First-principles data

DFT (r2SCAN) predicts that vacancy-assisted Pt migration in IrSi in Pnma (on Ir's site, paired with a vacancy of Ir, axes b < a < c) has a Bader charge on Pt at the saddle point of -1.15 e, a transition-state platinum magnetic moment of 0 μ_B, a V_rel (saddle point) of 2.8 Å³, a nearest platinum-silicon distance at the transition state of 2.40 Å and a nearest platinum-iridium distance at the transition state of 2.79 Å.
DFT (r2SCAN) predicts that an Pt atom inserted into amorphous InGaZnO4 (charge +2, mean over cells) (remark: a learned potential made the glass) has a q_Bader(Pt) at the migration saddle of 0.76 e, a total magnetic moment at the transition state of migration of 0.0 μ_B, a Pt nearest-neighbor distance at the top of the migration barrier of 1.93 Å and a host strain energy at the saddle point of the hop of 4.76 eV.
r2SCAN on r2SCAN+rVV10 geometries gives a surface Pt atom (bonded to 9 Pt, and to Cl of the adsorbate; level with the adsorbate-free surface's top heavy atom; one of 4 alike) beside the adsorbed product of the step TaCl5 → TaCl4* + Cl* on bare (111)-oriented platinum surface (coverage 0.94 per nm²) (remark: the program warned about the relaxation's electronic state; the product may have lower forms) a net Bader charge of the platinum atom in the ground state of 0.05 e, a final-state partial charge on Pt from Bader analysis, including the charge of the core hole of 0.10 e and a highest minus lowest initial-state Pt 4f7/2 core-level shift (CLS) among like atoms of 0.28 eV.
DFT (r2SCAN) predicts that an interstitial Pt atom in amorphous hydrogenated silicon carbonitride, a-SiCN:H, containing 39 at.% H (charge 0, mean over cells' lowest sites) (remark: the glass is a bond-switching model) has a Bader charge on the Pt atom of -0.79 e and a net spin moment of 0.0 μ_B.
DFT (r2SCAN) gives a Pt-for-N substitution (Pt_N) in WN in Pm-3m a Bader charge on Pt of -0.64 e, an atomic magnetic moment of platinum of 0 μ_B, a relaxation volume ΔV_rel of 11.0 Å³, a shortest Pt-N interatomic distance of 2.37 Å and a shortest Pt-W interatomic distance of 2.52 Å.
DFT (r2SCAN) predicts that vacancy-assisted Pt migration in Nb4N3 in I4/mmm (on Nb's site, paired with a vacancy of Nb) has a Bader charge on Pt at the saddle point of -0.75 e, a transition-state platinum magnetic moment of 0 μ_B, a V_rel (saddle point) of 3.3 Å³, a nearest platinum-nitrogen distance at the transition state of 2.50 Å and a nearest platinum-niobium distance at the transition state of 2.59 Å.
DFT (r2SCAN) gives an Pt atom inserted into amorphous Ta39Al14N47 (relaxed from the largest voids, mean over sites) (remark: a learned potential made the glass) a q_Bader(Pt) at the lowest-barrier saddle point of -1.65 e, a V_B(Pt) at the TS of the lowest-E_a hop of 23.7 Å³, an atomic magnetic moment of Pt at the saddle of the minimum-barrier hop of 0 μ_B and a Pt nearest-neighbor distance in the transition state of the easiest hop of 2.36 Å.
DFT (r2SCAN) gives vacancy-assisted Pt migration in HfB2 in P6/mmm (on Hf's site, paired with a vacancy of Hf) a Bader charge on Pt at the saddle point of -0.69 e, a transition-state platinum magnetic moment of 0 μ_B, a V_rel (saddle point) of 5.6 Å³, a nearest platinum-boron distance at the transition state of 2.21 Å and a nearest platinum-hafnium distance at the transition state of 2.68 Å.
DFT-PBEsol gives (0001) cleavage through a layer of substitutional Pt on Co sites in Co in P6_3/mmc (4.78 Pt per nm² or 1 per 4 primitive cells of the plane, neutral cell, cut between atomic planes 1.98 Å apart, with Pt on the relaxed surface after cleaving) a Bader charge on Pt of -0.72 e, a shortest Pt-Co interatomic distance of 2.464 Å, a signed perpendicular distance Δz of Pt above the outermost atom of the host of 0.18 Å and an atomic magnetic moment of platinum of 0.38 μ_B.
DFT (r2SCAN) predicts that vacancy-assisted Pt migration in TiB2 in P6/mmm (on Ti's site, paired with a vacancy of Ti) has a Bader charge on Pt in the most stable configuration of -0.16 e, a magnetic moment of Pt in the lowest-energy state of 0 μ_B, a ground-state relaxation volume of 0.9 Å³, a minimum Pt-B distance in the ground state of 2.30 Å and a minimum Pt-Ti distance in the ground state of 2.93 Å.